Calculated properties

crystal	symmetry	functional	result
ordered HfIn0.8Al0.2	P4/mmm	r²SCAN	bare intraband plasma frequency ħω_p 4.79 eV; lowest of the three principal unscreened plasma energies 2.52 eV; lowest plasmon energy 14.27 eV; solar absorptivity of the opaque material 45 %; fraction of daylight transmitted by a 10-nm-thick film 27 %; energy width ΔE of the hyperbolic window 0.00 eV
Ca2IrPd3Si4	P-4m2	r²SCAN	bare intraband plasma frequency ħω_p 4.74 eV; lowest of the three principal unscreened plasma energies 3.06 eV; lowest plasmon energy 17.37 eV; plasmonic quality factor −ε_1/ε_2 at 633 nm 0.55; solar absorptivity of the opaque material 37 %; fraction of daylight transmitted by a 10-nm-thick film 31 %
Sr2Pt4AgGe3	P-4m2	r²SCAN	bare intraband plasma frequency ħω_p 4.55 eV; lowest of the three principal unscreened plasma energies 3.74 eV; lowest plasmon energy 12.87 eV; plasmonic quality factor −ε_1/ε_2 at 633 nm 0.60; solar absorptivity of the opaque material 39 %; fraction of daylight transmitted by a 10-nm-thick film 40 %
SrNiRuB2	I-4m2	r²SCAN	bare intraband plasma frequency ħω_p 1.73 eV; lowest of the three principal unscreened plasma energies 1.17 eV; lowest plasmon energy 12.96 eV; solar absorptivity of the opaque material 53 %; fraction of daylight transmitted by a 10-nm-thick film 36 %; energy width ΔE of the hyperbolic window 0.00 eV